Computed values

ordered W0.5Mo0.5N [Pmm2], uniaxial strain ε = +0.75% along [100] | DFT (r2SCAN) | longest distance from Mo to its first shell of neighbours: 2.230 Å | mean transverse strain: -0.179 %
Ti4MoCN4 [Imm2], uniaxial strain ε = +1.5% along [010] | DFT (PBE) | longest distance from Mo to its first shell of neighbours: 2.182 Å | mean transverse strain: -0.266 %
MoV3O8 [Cm], pressurized to 3 GPa | DFT (r2SCAN) | longest distance from Mo to its first shell of neighbours: 2.158 Å | change in volume: -1.561 %
VMoGeSi3 [Amm2] | DFT (r2SCAN) | longest distance from Mo to its first shell of neighbours: 2.704 Å
NbMo3Se8 [Pmm2], -0.75% (001) biaxial strain | r2SCAN+D3(BJ) | longest distance from Mo to its first shell of neighbours: 2.536 Å | strain normal to the (001) plane: 0.256 %
ordered W0.5Mo0.5SSe [Pm], -1.5% (001) biaxial strain | PBE+D3(BJ) | longest distance from Mo to its first shell of neighbours: 2.514 Å | strain normal to the (001) plane: 0.847 %
ordered W0.25Mo0.75O3 [Pm], +1.5% (001) biaxial strain | rev-vdW-DF2 | longest distance from Mo to its first shell of neighbours: 2.190 Å | strain normal to the (001) plane: -2.275 %
ordered W0.5Mo0.5S1.5Te0.5 [Imm2], -2.25% (010) biaxial strain | PBE+D3(BJ) | longest distance from Mo to its first shell of neighbours: 2.403 Å | strain normal to the (010) plane: 0.908 %
ordered W0.25Mo0.75Te2 [Pmm2], uniaxial strain ε = -1% along [001] | rev-vdW-DF2 | longest distance from Mo to its first shell of neighbours: 2.732 Å | mean transverse strain: 0.202 %
ordered MoSe0.5Te1.5 [Pm], -1% (001) biaxial strain | r2SCAN+D3(BJ) | longest distance from Mo to its first shell of neighbours: 2.856 Å | strain normal to the (001) plane: 1.353 %
NbMoN2 [Imm2], +1.5% biaxial strain in the (001) plane | DFT (r2SCAN) | longest distance from Mo to its first shell of neighbours: 2.234 Å | strain normal to the (001) plane: -0.889 %
TaMoCo3Ni3 [Pm], -1.5% biaxial strain in the (001) plane | DFT (PBE) | longest distance from Mo to its first shell of neighbours: 2.637 Å | strain normal to the (001) plane: 1.228 %